Computed values

[r2SCAN] scandium magnesium antimonide (ScMg2Sb) [P4/mmm]: ⟨V_Bader⟩(Sc) = 15.3 Å^3, ⟨V_Bader⟩(Mg) = 13.0 Å^3, ⟨V_Bader⟩(Sb) = 45.4 Å^3
[r2SCAN] intermetallic Ti3Ru4Zn [P4/mmm]: ⟨V_Bader⟩(Ti) = 9.0 Å^3, ⟨V_Bader⟩(Ru) = 18.7 Å^3, ⟨V_Bader⟩(Zn) = 11.3 Å^3
[r2SCAN] intermetallic La2Mg4RuAg [Amm2]: ⟨V_Bader⟩(La) = 27.5 Å^3, ⟨V_Bader⟩(Mg) = 13.3 Å^3, ⟨V_Bader⟩(Ru) = 46.0 Å^3, ⟨V_Bader⟩(Ag) = 41.1 Å^3
[r2SCAN] intermetallic Zr3Nb2Ga3 [P63/mcm]: ⟨V_Bader⟩(Zr) = 17.6 Å^3, ⟨V_Bader⟩(Nb) = 17.2 Å^3, ⟨V_Bader⟩(Ga) = 21.3 Å^3
[r2SCAN] intermetallic FeNiRh2 [I-4m2]: ⟨V_Bader⟩(Fe) = 10.1 Å^3, ⟨V_Bader⟩(Ni) = 11.0 Å^3, ⟨V_Bader⟩(Rh) = 15.0 Å^3
[r2SCAN] silver manganese sulfide (AgMnS2) [C2/m]: ⟨V_Bader⟩(Ag) = 23.6 Å^3, ⟨V_Bader⟩(Mn) = 9.9 Å^3, ⟨V_Bader⟩(S) = 22.6 Å^3
[r2SCAN] intermetallic La3Mg9Ag2 [Immm]: ⟨V_Bader⟩(La) = 29.9 Å^3, ⟨V_Bader⟩(Mg) = 20.4 Å^3, ⟨V_Bader⟩(Ag) = 42.6 Å^3
[r2SCAN+rVV10] barium silver antimonide (BaAgSb2) [P4/nmm]: ⟨V_Bader⟩(Ba) = 28.3 Å^3, ⟨V_Bader⟩(Ag) = 21.3 Å^3, ⟨V_Bader⟩(Sb) = 36.2 Å^3
[r2SCAN] intermetallic CaScAu4Zn2 [R-3m]: ⟨V_Bader⟩(Ca) = 13.1 Å^3, ⟨V_Bader⟩(Sc) = 10.3 Å^3, ⟨V_Bader⟩(Au) = 25.1 Å^3, ⟨V_Bader⟩(Zn) = 14.2 Å^3
[r2SCAN+U] MgCoO3 [P-1]: ⟨V_Bader⟩(Mg) = 4.6 Å^3, ⟨V_Bader⟩(Co) = 6.7 Å^3, ⟨V_Bader⟩(O) = 11.9 Å^3
[r2SCAN] hafnium copper telluride (Hf6CuTe2) [P-62m]: ⟨V_Bader⟩(Hf) = 18.1 Å^3, ⟨V_Bader⟩(Cu) = 19.1 Å^3, ⟨V_Bader⟩(Te) = 29.1 Å^3
[r2SCAN+rVV10] Ca2AsI [R-3m]: ⟨V_Bader⟩(Ca) = 14.9 Å^3, ⟨V_Bader⟩(As) = 42.9 Å^3, ⟨V_Bader⟩(I) = 48.9 Å^3